DFT results

Formula	Symmetry	Case	Theory	Remark	Result
SnSb2Te4	R-3m	two-dimensional (2D) nanosheet, 1-layer	LDA	-	ΔEf -0.13 eV/atom
Ga3In3P2As4	P2	C_P center, 1/4 substitution	PBE+D3(BJ)	-	substitution energy E_sub 3.00 eV
AlGa2ScN4	P-42m	neutral Sc_Al center, pure-element reservoirs, 32-atom supercell	vdW-DF-cx	doubtful: it includes the strain energy of another functional's geometry	formation energy E_f -0.26 eV
Sn2V (0 1 0) surface	Fddd	thickness t = 4.7 Å	PET-OMat-S (machine-learned potential)	-	surface energy σ 0.87 J/m2
NbFeSe4	Cm	-	PBE+D3(BJ)	-	atomic volume 19.6 Å3/atom
AuInTe2	R3m	Br substituting for Te (next to 3 Au and 1 In), 1 in 14	GGA-PBEsol	-	density of states within about 0.4 eV of the Fermi energy 0.228 states/eV per atom
Sn2GeSTe2 (11-20) surface	P3m1	thickness t = 6.3 Å	HSE	-	computed electronic band gap 0.67 eV
MgZnO2	Cm	neutral Zn vacancy, under +3% of biaxial strain in the (11-20) plane, 32-atom cell	LDA	-	net spin magnetisation per cell 2 μ_B; largest single-site spin moment (m_max) 0.326 μ_B
Al2GaPAs2	Cm	-	PET-OMAD-S (machine-learned potential)	-	ΔEf -0.43 eV/atom
D022 NbPd3	I4/mmm	(100) surface, 3.9 Å film	GGA-PBE	-	E_vac − EF 4.83 eV
anti-K2NiF4-type Sr4Sb2O	-	-	GGA-PBEsol	-	me* 0.20 m₀
CsCl-type InRh (1 1 0) surface	-	thickness t = 11.3 Å	GGA-PBEsol	-	average nearest-neighbour interatomic distance 2.716 Å; slab thickness d between the centres of the outermost atoms 9.373 Å; smallest interatomic separation 2.651 Å